{"compound": "BaO", "space_group": "P4/nmm", "method": "r2SCAN meta-GGA", "net spin moment [Bohr magnetons per atom]": 0.00}